First-principles data

formula  method  result
TaN (11−20) (ε-TaN structure) covered by W (110)  r2SCAN+rVV10  work of separation 3.56 J m-2; effective work of adhesion min(W_sep, 2γ_metal) 3.56 J m-2; contact angle (CA) 95 degrees; equilibrium interfacial distance d0 1.84 Å
ZrO2 (−111) (baddeleyite structure) covered by Zn (0001)  r2SCAN+rVV10 with HSE06 band edges  ΦBn 1.28 eV
P-6m2 NbN (10-10)/Pa-3 PdSb2 (100)  r2SCAN+rVV10  work of separation 0.98 J m-2; closest atomic contact across the interface 2.14 Å; work function of NbN minus that of PdSb2 0.97 eV
Fm-3m Rh (110)/F-43m InSb (110)  r2SCAN+rVV10  closest atomic contact across the interface 2.62 Å; interface dipole (ID) 0.20 eV